At the DFT (r2SCAN) level, ordered Mg<sub>0.8</sub>Zn<sub>0.2</sub>Se (R3m) shows a compression modulus of 52 GPa.
According to Boltzmann equation in r2SCAN+rVV10, with Zn's mass set to 24.3, ordered ZnTe<sub>0.5</sub>S<sub>0.5</sub> (R3m) (temperature: 300, grain: 20, mass of: Zn, mass: 24.3) has an average lattice thermal conductivity at 300 K (BTE, r2SCAN) with the atomic mass of one element changed of 13.36 W m-1 K-1, a lattice thermal conductivity along the most conductive direction at 300 K (BTE, r2SCAN, atomic mass of one element changed) of 14.47 W m-1 K-1, a lattice thermal conductivity along the least conductive direction at 300 K (BTE, r2SCAN, one element's atomic mass modified) of 11.13 W m-1 K-1, a κ<sub>lat</sub> anisotropy ratio (max/min) at 300 K from the r2SCAN phonon BTE with mass substitution on a single element of 1.30, an isotopically pure average lattice thermal conductivity at 300 K (r2SCAN, BTE, one element's mass changed) of 14.06 W m-1 K-1 and a mean relative phonon linewidth at 300 K (BTE, r2SCAN, one element's mass changed) of 1.40 %.